Compound & Space group & Theory & Result \\
\hline
Ag2Mn(BO3)2 & R-3 & r²SCAN+U & density of states effective mass for electrons 13 m₀; conduction band effective density of states N$_c$ at room temperature 1.2e+21 per cm³; energy offset of the next same-spin conduction band 0.06 eV; m$_h$* 4.3 m₀; hole DOS effective mass 16 m₀; effective density of states in the valence band at room temperature 1.6e+21 per cm³ \\
C6H14N8O10S & C2/c & r²SCAN+rVV10 & nitrogen 2p occupation number per atom 3.7; normalized first moment of the occupied N 2p projected density of states about the VBM -5.64 eV; sulfur 3p occupation number per atom 1.2; normalized first moment of the occupied S 3p projected density of states about the VBM -6.07 eV \\
In$_4$GeSe$_4$ & No. 205 & r²SCAN+rVV10 & electron effective mass m* 0.13 m₀ \\
Tc$_3$Se$_4$I & No. 14 & r²SCAN with spin–orbit coupling & SOC-induced valence-band spin splitting 0.00 meV; valence-band linear Rashba/Dresselhaus spin-splitting coefficient 0.00 eV Å; spin-orbit-induced spin splitting in the conduction band 0.00 meV; spin-splitting coefficient α for conduction electrons 0.00 eV Å \\
Zr$_4$RhCu$_3$ & No. 166 & r2SCAN meta-GGA & wavelength of the dip in reflectivity 420 nm; reflectance at the dip 33 % \\
RbZnInO$_3$ & No. 11 & r²SCAN with spin–orbit coupling & r2SCAN band gap with spin-orbit coupling 1.81 eV \\
CrTi$_3$Se$_8$ & No. 166 & r²SCAN+rVV10 & largest spin magnetic moment in an atom-centered sphere 2.71 μB \\
HfTi3Bi3 & R-3 & r2SCAN meta-GGA & bismuth 6p occupation number per atom 3.7; occupied Bi 6p band center relative to the Fermi level -2.97 eV \\
Y$_4$Sb$_3$S & No. 65 & r²SCAN+rVV10 & interband contribution to ε$_2$ at 3 eV 9.5; interband contribution to ε$_2$ at 5 eV 9.3 \\
Ca$_2$Mn$_2$C$_3$ & No. 12 & r2SCAN meta-GGA & largest spin magnetic moment in an atom-centered sphere 1.30 μB \\
Tl$_3$Pu$_2$TiTe$_6$ & No. 12 & r²SCAN+rVV10 & opposite-spin valence band edge below the VBM 0.10 eV; energy of the other spin channel's band edge above the conduction band minimum 0.78 eV \\
LaMgPtAl & No. 36 & r2SCAN meta-GGA & La 5d partial density of states at the Fermi level per eV per La atom 0.70; La 4f partial density of states at the Fermi level per eV per La atom 0.069; Pt 5d partial density of states at the Fermi level per eV per Pt atom 0.11; Al 3p partial density of states at the Fermi level per eV per Al atom 0.35 \\
AgCu$_2$NbSe$_4$ & No. 111 & HSE06 hybrid DFT & computed E$_g$ (direct) 2.68 eV; computed band gap in the presence of spin-orbit coupling 1.99 eV \\
CsO4RbSb2 & C2 & r2SCAN meta-GGA & heat of formation -1.63 eV per atom \\
Ti$_3$ZnN & No. 194 & r2SCAN meta-GGA & Ti 3d partial density of states at the Fermi level per eV per Ti atom 0.45; Zn 3d partial density of states at the Fermi level per eV per Zn atom 0.012; N 2p partial density of states at the Fermi level per eV per N atom 0.028 \\
C$_4$H$_{12}$AgCsN$_2$O$_8$S$_4$ & No. 15 & r²SCAN+rVV10 shifted to the HSE06 gap & long-wavelength limit of the optical refractive index n$_∞$ 1.65; high-frequency relative permittivity 2.71; refractive index n (λ = 589 nm) 1.66; optical anisotropy Δn in the long-wavelength limit 0.027; Δn(589 nm) 0.029; reciprocal dispersive power 60 \\